First-principles data

formula	space group	system	theory	remark	quadrupolar coupling constant C_Q of ¹¹⁵In [MHz]	site spin magnetisation (Voronoi-cell integration) [electrons]
bixbyite indium(III) oxide	-	Mn_In center, charge +1, spin 3/2, on the In site with 6 O at a mean 2.18 Å, about S6 symmetry, nucleus: In with 6 O at 2.12 to 2.28 Å, 3.31 Å from the atom with the most spin, mean of 6 alike	DD-PBE0 on HSE06 geometries	-	153	0.006
IGZO	P2/m	V_O–Li_Zn, Ga and Zn ordered in rows, charge 0, spin 1/2, on the O site with 3 In and 1 Zn at a mean 2.12 Å, about Cs symmetry, nucleus: In with 5 O at 2.13 to 2.21 Å, 3.38 Å from the atom with the most spin, mean of 2 alike	DD-PBE0 on HSE06 geometries	this charge is never the stable one	221	0.142